First-principles data

gas-phase reaction Re(CF3)(CO)5 → Re(CO)5 + CF3 | a collision-limit estimate on CCSD(T)//PBE0-D3(BJ) (remark: not checked against measurements) | log10 of an upper bound on the high-pressure rate constant in s⁻¹ (200 °C) -13.0 | log10 of an upper bound on the high-pressure rate constant in s⁻¹ (300 °C) -7.4 | log10 of an upper bound on the high-pressure rate constant in s⁻¹ (400 °C) -3.4
gas-phase reaction TiCl(OMe)3 → Ti(OMe)3 + Cl | a collision-limit estimate on ωB97M(2)//PBE0-D3(BJ) (remark: not checked against measurements) | log10 of an upper bound on the high-pressure rate constant in s⁻¹ (200 °C) -28.6 | log10 of an upper bound on the high-pressure rate constant in s⁻¹ (300 °C) -20.5 | log10 of an upper bound on the high-pressure rate constant in s⁻¹ (400 °C) -14.8
gas-phase reaction Pt(CO)3(PH3) → Pt(CO)2(PH3) + CO | a collision-limit estimate on ωB97M(2)//PBE0-D3(BJ) (remark: not checked against measurements) | log10 of an upper bound on the high-pressure rate constant in s⁻¹ (200 °C) 10.9 | log10 of an upper bound on the high-pressure rate constant in s⁻¹ (300 °C) 12.2
the gas-phase reaction Ta(CF3)F4 → Ta(CF3)F3 + F | a collision-limit estimate on CCSD(T)//PBE0-D3(BJ) (remark: not checked against measurements) | log10 of an upper bound on the high-pressure rate constant in s⁻¹ (200 °C) -46.8 | log10 of an upper bound on the high-pressure rate constant in s⁻¹ (300 °C) -35.7 | log10 of an upper bound on the high-pressure rate constant in s⁻¹ (400 °C) -27.8
gas-phase reaction MoCl5(AsH3) → MoCl5 + AsH3 | a collision-limit estimate on ωB97M(2)//PBE0-D3(BJ) (remark: not checked against measurements) | log10 of an upper bound on the high-pressure rate constant in s⁻¹ (200 °C) 11.7 | log10 of an upper bound on the high-pressure rate constant in s⁻¹ (300 °C) 12.7
the gas-phase reaction W(CO)5(PF3) → W(CO)4(PF3) + CO | a collision-limit estimate on ωB97M-V//PBE0-D3(BJ) (remark: not checked against measurements) | log10 of an upper bound on the high-pressure rate constant in s⁻¹ (200 °C) -2.3 | log10 of an upper bound on the high-pressure rate constant in s⁻¹ (300 °C) 1.3 | log10 of an upper bound on the high-pressure rate constant in s⁻¹ (400 °C) 3.8
the gas-phase reaction TaF5(AsH3) → TaF5 + AsH3 | a collision-limit estimate on ωB97M-V//PBE0-D3(BJ) (remark: not checked against measurements; at the collision or kT/h limit) | log10 of an upper bound on the high-pressure rate constant in s⁻¹ (300 °C) 13.1
gas-phase reaction Ga(CF3)Cl2 → GaCl2 + CF3 | a collision-limit estimate on PBE0-D3(BJ) (remark: not checked against measurements) | log10 of an upper bound on the high-pressure rate constant in s⁻¹ (200 °C) -9.8 | log10 of an upper bound on the high-pressure rate constant in s⁻¹ (300 °C) -4.8 | log10 of an upper bound on the high-pressure rate constant in s⁻¹ (400 °C) -1.3
gas-phase reaction Cr(CO)5(NCMe) → Cr(CO)5 + MeCN, NCMe: acetonitrile | a collision-limit estimate on ωB97M-V//PBE0-D3(BJ) (remark: not checked against measurements) | log10 of an upper bound on the high-pressure rate constant in s⁻¹ (200 °C) 5.0 | log10 of an upper bound on the high-pressure rate constant in s⁻¹ (300 °C) 7.3 | log10 of an upper bound on the high-pressure rate constant in s⁻¹ (400 °C) 8.8
gas-phase reaction Hf(NMe2)3(acac) → Hf(NMe2)2(acac) + NMe2, acac: acetylacetonato | a collision-limit estimate on r2SCAN-D4//PBE0-D3(BJ) (remark: not checked against measurements) | log10 of an upper bound on the high-pressure rate constant in s⁻¹ (200 °C) -9.6 | log10 of an upper bound on the high-pressure rate constant in s⁻¹ (300 °C) -4.4 | log10 of an upper bound on the high-pressure rate constant in s⁻¹ (400 °C) -0.7
gas-phase reaction [Sr(Me-amd)2]2 → 2 Sr(Me-amd)2, Me-amd: N,N'-dimethylacetamidinato | a collision-limit estimate on PBE0-D3(BJ) (remark: not checked against measurements) | log10 of an upper bound on the high-pressure rate constant in s⁻¹ (200 °C) -1.9 | log10 of an upper bound on the high-pressure rate constant in s⁻¹ (300 °C) 1.7 | log10 of an upper bound on the high-pressure rate constant in s⁻¹ (400 °C) 4.2
gas-phase reaction In(allyl) → In + allyl | a collision-limit estimate on CCSD(T)//PBE0-D3(BJ) (remark: not checked against measurements; spin-orbit coupling is treated only roughly; the program warned about an electronic state) | log10 of an upper bound on the high-pressure rate constant in s⁻¹ (300 °C) -0.8
gas-phase reaction Ta(SiH3)F4 → TaF4 + SiH3 | a collision-limit estimate on ωB97M-V//PBE0-D3(BJ) (remark: not checked against measurements) | log10 of an upper bound on the high-pressure rate constant in s⁻¹ (200 °C) -6.8 | log10 of an upper bound on the high-pressure rate constant in s⁻¹ (300 °C) -2.5 | log10 of an upper bound on the high-pressure rate constant in s⁻¹ (400 °C) 0.5
gas-phase reaction InMe2(SiH3) → InMe2 + SiH3 | a collision-limit estimate on ωB97M(2)//PBE0-D3(BJ) (remark: not checked against measurements) | log10 of an upper bound on the high-pressure rate constant in s⁻¹ (200 °C) -11.1 | log10 of an upper bound on the high-pressure rate constant in s⁻¹ (300 °C) -6.0 | log10 of an upper bound on the high-pressure rate constant in s⁻¹ (400 °C) -2.5
the gas-phase reaction [ZnMe(SH)]2 → 2 ZnMe(SH) | a collision-limit estimate on CCSD(T)//PBE0-D3(BJ) (remark: not checked against measurements) | log10 of an upper bound on the high-pressure rate constant in s⁻¹ (200 °C) 10.5 | log10 of an upper bound on the high-pressure rate constant in s⁻¹ (300 °C) 12.0 | log10 of an upper bound on the high-pressure rate constant in s⁻¹ (400 °C) 13.0
gas-phase reaction [AlMe2(SMe)]2 → 2 AlMe2(SMe) | a collision-limit estimate on CCSD(T)//PBE0-D3(BJ) (remark: not checked against measurements) | log10 of an upper bound on the high-pressure rate constant in s⁻¹ (200 °C) 1.5 | log10 of an upper bound on the high-pressure rate constant in s⁻¹ (300 °C) 4.8 | log10 of an upper bound on the high-pressure rate constant in s⁻¹ (400 °C) 7.1